r²SCAN gives the B_C–Hᵢ center in 3C-SiC (space group F-43m) (3C polytype, charge 0, C2v symmetry, local vibrational mode: the 3rd highest of 3, in a phonon gap) a KE(defect B)/KE(mode) of 0.55, a kinetic energy fraction of the mode localized on the larger contributor of the 2 Si neighbors at 1.94 Å from the defect B of 0.08, a fraction of the mode's kinetic energy on a Si atom 1.94 Å from the defect's B atom (smaller fraction of 2 such atoms) of 0.08, a KE(defect H)/KE(mode) of 0.05 and a vibration angle of the defect's B atom from a ⟨100⟩ direction of 0 deg.